Simulation summary

third intermediate in the aqueous cleavage of the Si-N bond of Si(NH2)-NH at a corner of the cage Si4(NH)6, whose other corners bear H (a cluster model of silicon nitride) by F⁻, 3 further explicit waters, etchant at 1 mol/L, associative path; at this point: adduct
functional: ωB97M-V/SMD//B3LYP-D4
bond order (Wiberg) of the Si–N linkage to the departing fragment: 0.37
IAO partial charge of the central Si: 1.75 e
q_IAO(leaving N): -0.97 e
Wiberg bond order (WBO) of the new silicon–fluorine bond: 0.48

intermediate 2 of the aqueous Si(OH)₃-NH₂ + OH⁻ reaction (silicon nitride cluster model, Si–N cleavage), 1 further explicit water, etchant at 1 mol/L, associative path; at this point: adduct
functional: ωB97M-V/SMD//B3LYP-D4
bond order (Wiberg) of the Si–N linkage to the departing fragment: 0.37
IAO partial charge of the central Si: 1.85 e
q_IAO(leaving N): -0.77 e

transition state 2 of the Si(NH₂)(OH)₂-NH₂ + OH⁻ reaction in water (Si-N cleavage, silicon nitride cluster model), 3 further explicit waters, etchant at 1 mol/L, associative path; at this point: H transfer
functional: ωB97M-V/SMD//B3LYP-D4
bond order (Wiberg) of the Si–N linkage to the departing fragment: 0.72
IAO partial charge of the central Si: 1.79 e
q_IAO(leaving N): -1.02 e

second transition state in the aqueous cleavage of the Si-N bond of Si(SiH3)(NH2)2-NHSiH3 (a cluster model of silicon-rich nitride) by HF, 3 further explicit waters, etchant at 1 mol/L, associative path; at this point: 2 H transfers
functional: ωB97M-V/SMD//B3LYP-D4
bond order (Wiberg) of the Si–N linkage to the departing fragment: 0.83
IAO partial charge of the central Si: 1.42 e
q_IAO(leaving N): -1.17 e

fourth transition state in the aqueous cleavage of the Si-N bond of Si(NH2)F2-N(SiH3)2 (a cluster model of silicon nitride) by OH⁻, 3 further explicit waters, etchant at 1 mol/L, associative path; at this point: H transfer
functional: ωB97M-V/SMD//B3LYP-D4
bond order (Wiberg) of the Si–N linkage to the departing fragment: 0.43
IAO partial charge of the central Si: 1.85 e
q_IAO(leaving N): -1.19 e

intermediate 1 for Si-N cleavage of Si(NH₂)(OH)₂-N(SiH₃)₂ (Si3N4 cluster model) by H₃PO₄ in aqueous solution, 3 further explicit waters, etchant at 1 mol/L, associative path; at this point: adduct
functional: ωB97M-V/SMD//B3LYP-D4
bond order (Wiberg) of the Si–N linkage to the departing fragment: 0.69
IAO partial charge of the central Si: 1.80 e
q_IAO(leaving N): -1.34 e

first intermediate in the aqueous cleavage of the Si-N bond of Si(OH)F2-NHSiH3 (a cluster model of silicon nitride) by F⁻, 3 further explicit waters, etchant at 1 mol/L, associative path; at this point: adduct
functional: ωB97M-V/SMD//B3LYP-D4
bond order (Wiberg) of the Si–N linkage to the departing fragment: 0.70
IAO partial charge of the central Si: 1.91 e
q_IAO(leaving N): -1.18 e

first intermediate in the aqueous cleavage of the Si-N bond of Si(OH)F2-NHSiH3 (a cluster model of silicon nitride) by HF with H3O⁺, 3 further explicit waters, etchant at 1 mol/L, its parts already together, associative path; at this point: adduct
functional: ωB97M-V/SMD//B3LYP-D4
bond order (Wiberg) of the Si–N linkage to the departing fragment: 0.73
IAO partial charge of the central Si: 1.99 e
q_IAO(leaving N): -1.18 e

the second transition state in the aqueous cleavage of the Si-N bond of Si(NH2)2F-NHSiH3 (a cluster model of silicon nitride) by HF2⁻, no further explicit waters, etchant at 1 mol/L, associative path; at this point: H transfer
functional: ωB97M-V/SMD//B3LYP-D4
bond order (Wiberg) of the Si–N linkage to the departing fragment: 0.65
IAO partial charge of the central Si: 1.81 e
q_IAO(leaving N): -1.20 e

the sixth intermediate in the aqueous cleavage of the Si-N bond of Si(NH2)2F-NHSiH3 (a cluster model of silicon nitride) by NH2OH (by its O), 3 further explicit waters, etchant at 1 mol/L, associative path; at this point: adduct
functional: ωB97M-V/SMD//B3LYP-D4
bond order (Wiberg) of the Si–N linkage to the departing fragment: 0.42
IAO partial charge of the central Si: 1.81 e
q_IAO(leaving N): -0.92 e

fifth transition state in the aqueous cleavage of the Si-N bond of Si(NH2)2F-NHSiH3 (a cluster model of silicon nitride) by NH2OH (by its O), 3 further explicit waters, etchant at 1 mol/L, associative path; at this point: Si-O forms
functional: ωB97M-V/SMD//B3LYP-D4
bond order (Wiberg) of the Si–N linkage to the departing fragment: 0.73
IAO partial charge of the central Si: 1.84 e
q_IAO(leaving N): -1.21 e
WBI of the forming Si–O bond: 0.07

the second transition state in the aqueous cleavage of the Si-N bond of Si(OSiH3)(NH2)2-NHSiH3 (a cluster model of silicon oxynitride) by HF with H3O⁺, 3 further explicit waters, etchant at 1 mol/L, its parts already together, associative path; at this point: 2 H transfers
functional: ωB97M-V/SMD//B3LYP-D4
bond order (Wiberg) of the Si–N linkage to the departing fragment: 0.79
IAO partial charge of the central Si: 1.80 e
q_IAO(leaving N): -1.18 e

first intermediate in the aqueous cleavage of the Si-N bond of Si(NH2)2F-NHSiH3 (a cluster model of silicon nitride) by water, no further explicit waters, etchant at 1 mol/L, associative path; at this point: adduct
functional: ωB97M-V/SMD//B3LYP-D4
bond order (Wiberg) of the Si–N linkage to the departing fragment: 0.73
IAO partial charge of the central Si: 1.81 e
q_IAO(leaving N): -1.20 e
Wiberg bond order (WBO) of the new silicon–oxygen bond: 0.68

second intermediate in the aqueous cleavage of the Si-N bond of Si(OH)3-N(SiH3)2 (a cluster model of silicon nitride) by two HF, 3 further explicit waters, etchant at 1 mol/L, its parts already together, associative path; at this point: adduct
functional: ωB97M-V/SMD//B3LYP-D4
bond order (Wiberg) of the Si–N linkage to the departing fragment: 0.70
IAO partial charge of the central Si: 1.88 e
q_IAO(leaving N): -1.34 e
Wiberg bond order (WBO) of the new silicon–fluorine bond: 0.49

the second transition state in the aqueous cleavage of the Si-N bond of Si(OH)3-NH2 (a cluster model of silicon nitride) by HCl, 3 further explicit waters, etchant at 1 mol/L, its parts already together, associative path; at this point: Si-N breaks
functional: ωB97M-V/SMD//B3LYP-D4
bond order (Wiberg) of the Si–N linkage to the departing fragment: 0.16
IAO partial charge of the central Si: 1.76 e
q_IAO(leaving N): -0.83 e

TS1 of Si(NH₂)₃-N(SiH₃)₂ + H2O (silicon nitride cluster model, Si–N cleavage, H₃PO₄-assisted, aq.), 3 further explicit waters, etchant at 1 mol/L, associative path; at this point: Si-O forms
functional: ωB97M-V/SMD//B3LYP-D4
bond order (Wiberg) of the Si–N linkage to the departing fragment: 0.73
IAO partial charge of the central Si: 1.71 e
q_IAO(leaving N): -1.33 e
WBI of the forming Si–O bond: 0.17

third transition state in the aqueous cleavage of the Si-N bond of Si(NH2)2F-NHSiH3 (a cluster model of silicon nitride) by acid hydrolysis with H3O⁺, no further explicit waters, etchant at 1 mol/L, associative path; at this point: Si-N breaks
functional: ωB97M-V/SMD//B3LYP-D4
bond order (Wiberg) of the Si–N linkage to the departing fragment: 0.05
IAO partial charge of the central Si: 1.96 e
q_IAO(leaving N): -1.03 e

intermediate 1 for Si-N cleavage of Si(NH₂)₃-NHSi(OH)₃ (Si3N4 cluster model) by H₃PO₄ in aqueous solution, 3 further explicit waters, etchant at 1 mol/L, associative path; at this point: adduct
functional: ωB97M-V/SMD//B3LYP-D4
bond order (Wiberg) of the Si–N linkage to the departing fragment: 0.75
IAO partial charge of the central Si: 1.74 e
q_IAO(leaving N): -1.21 e
Wiberg bond order (WBO) of the new silicon–oxygen bond: 0.62

the second transition state in the aqueous cleavage of the Si-N bond of Si(OSiH3)2(OH)-NHSiH3 (a cluster model of silicon oxynitride) by HF2⁻, 3 further explicit waters, etchant at 1 mol/L, associative path; at this point: Si-N breaks
functional: ωB97M-V/SMD//B3LYP-D4
bond order (Wiberg) of the Si–N linkage to the departing fragment: 0.17
IAO partial charge of the central Si: 1.94 e
q_IAO(leaving N): -0.98 e

first transition state in the aqueous cleavage of the Si-N bond of Si(OH)3-NHSiH3 (a cluster model of silicon nitride) by HF with acetic acid, 3 further explicit waters, etchant at 1 mol/L, its parts already together, associative path; at this point: Si-F forms
functional: ωB97M-V/SMD//B3LYP-D4
bond order (Wiberg) of the Si–N linkage to the departing fragment: 0.55
IAO partial charge of the central Si: 1.89 e
q_IAO(leaving N): -0.96 e
WBI of the forming Si–F bond: 0.12

second transition state in the aqueous cleavage of the Si-N bond of Si(NH2)2F-NHSiH3 (a cluster model of silicon nitride) by water (helped by H2PO4⁻), 3 further explicit waters, etchant at 1 mol/L, associative path; at this point: H transfer
functional: ωB97M-V/SMD//B3LYP-D4
bond order (Wiberg) of the Si–N linkage to the departing fragment: 0.78
IAO partial charge of the central Si: 1.81 e
q_IAO(leaving N): -1.18 e

third transition state in the aqueous cleavage of the Si-N bond of Si(NH2)2-NH in the ring Si(NH2)2NH(SiH2NH)2 (a cluster model of silicon nitride) by H3PO4, 3 further explicit waters, etchant at 1 mol/L, associative path; at this point: Si-N breaks
functional: ωB97M-V/SMD//B3LYP-D4
bond order (Wiberg) of the Si–N linkage to the departing fragment: 0.17
IAO partial charge of the central Si: 1.78 e
q_IAO(leaving N): -0.98 e

second transition state in the aqueous cleavage of the Si-N bond of Si(NH2)2(OH)-N(SiH3)2 (a cluster model of silicon nitride) by acid hydrolysis with H3O⁺, 3 further explicit waters, etchant at 1 mol/L, associative path; at this point: 3 H transfers
functional: ωB97M-V/SMD//B3LYP-D4
bond order (Wiberg) of the Si–N linkage to the departing fragment: 0.69
IAO partial charge of the central Si: 1.75 e
q_IAO(leaving N): -1.33 e

third transition state in the aqueous cleavage of the Si-N bond of Si(NH2)3-N(SiH3)2 (a cluster model of silicon nitride) by H3PO4 with H3O⁺, 3 further explicit waters, etchant at 1 mol/L, its parts already together, associative path; at this point: Si-O forms
functional: ωB97M-V/SMD//B3LYP-D4
bond order (Wiberg) of the Si–N linkage to the departing fragment: 0.78
IAO partial charge of the central Si: 1.75 e
q_IAO(leaving N): -1.33 e
WBI of the forming Si–O bond: 0.05

sixth transition state in the aqueous cleavage of the Si-N bond of Si(NH2)3-N(SiH3)2 (a cluster model of silicon nitride) by H3PO4 with H3O⁺, 3 further explicit waters, etchant at 1 mol/L, its parts already together, associative path; at this point: Si-N breaks
functional: ωB97M-V/SMD//B3LYP-D4
bond order (Wiberg) of the Si–N linkage to the departing fragment: 0.12
IAO partial charge of the central Si: 1.79 e
q_IAO(leaving N): -1.17 e

second intermediate in the aqueous cleavage of the Si-N bond of Si(NH2)2(OH)-NHSiH3 (a cluster model of silicon nitride) by water (helped by acetic acid), 3 further explicit waters, etchant at 1 mol/L, associative path; at this point: adduct
functional: ωB97M-V/SMD//B3LYP-D4
bond order (Wiberg) of the Si–N linkage to the departing fragment: 0.74
IAO partial charge of the central Si: 1.77 e
q_IAO(leaving N): -1.18 e

second intermediate in the aqueous cleavage of the Si-N bond of Si(NH2)3-NHSi(CH3)3 (a cluster model of SiCN) by HF with H3O⁺, 3 further explicit waters, etchant at 1 mol/L, its parts already together, associative path; at this point: adduct
functional: ωB97M-V/SMD//B3LYP-D4
bond order (Wiberg) of the Si–N linkage to the departing fragment: 0.71
IAO partial charge of the central Si: 1.75 e
q_IAO(leaving N): -1.18 e

second intermediate that forms as H₂SO₄ cleaves the Si–N bond of an aqueous Si(NH₂)₃-N(SiH₃)₂ cluster representing silicon nitride, 3 further explicit waters, etchant at 1 mol/L, its parts already together, associative path; at this point: adduct
functional: ωB97M-V/SMD//B3LYP-D4
bond order (Wiberg) of the Si–N linkage to the departing fragment: 0.67
IAO partial charge of the central Si: 1.74 e
q_IAO(leaving N): -1.35 e
Wiberg bond order (WBO) of the new silicon–oxygen bond: 0.71

the fourth transition state in the aqueous cleavage of the Si-N bond of Si(NH2)2-NH in the ring Si(NH2)2NH(SiH2NH)2 (a cluster model of silicon nitride) by acid hydrolysis with H3O⁺, 3 further explicit waters, etchant at 1 mol/L, associative path; at this point: H transfer
functional: ωB97M-V/SMD//B3LYP-D4
bond order (Wiberg) of the Si–N linkage to the departing fragment: 0.53
IAO partial charge of the central Si: 1.75 e
q_IAO(leaving N): -1.01 e

second transition state (TS2) on the pathway in which OH⁻ attacks Si(NH₂)₃-NHCH₃ (a cluster representing SiCN) in water and breaks its Si–N bond, 3 further explicit waters, etchant at 1 mol/L, associative path; at this point: H transfer
functional: ωB97M-V/SMD//B3LYP-D4
bond order (Wiberg) of the Si–N linkage to the departing fragment: 0.51
IAO partial charge of the central Si: 1.69 e
q_IAO(leaving N): -0.76 e

TS1 of Si(OH)₃-N(SiH₃)₂ + H2O (silicon nitride cluster model, Si–N cleavage, NH₃-assisted, aq.), 3 further explicit waters, etchant at 1 mol/L, associative path; at this point: Si-O forms and H transfer
functional: ωB97M-V/SMD//B3LYP-D4
bond order (Wiberg) of the Si–N linkage to the departing fragment: 0.67
IAO partial charge of the central Si: 1.82 e
q_IAO(leaving N): -1.34 e
WBI of the forming Si–O bond: 0.37

first transition state in the aqueous cleavage of the Si-N bond of Si(NHSiH3)(OH)2-NHSiH3 (a cluster model of silicon nitride) by acid hydrolysis with H3O⁺, 3 further explicit waters, etchant at 1 mol/L, associative path; at this point: Si-O forms
functional: ωB97M-V/SMD//B3LYP-D4
bond order (Wiberg) of the Si–N linkage to the departing fragment: 0.80
IAO partial charge of the central Si: 1.81 e
q_IAO(leaving N): -1.20 e
WBI of the forming Si–O bond: 0.23